Computed values

- substitutional Al atom in the top layer of Ta(110): r2SCAN+rVV10 on rescaled rev-vdW-DF2 geometries (remark: the same calculation in rev-vdW-DF2 missed its lab check on pure metals) E_f(Al_Ta) with respect to solid Al and Ta -1.00 eV, segregation energy relative to the equivalent site 4.6 Å below the surface (negative if this site is favored) -0.56 eV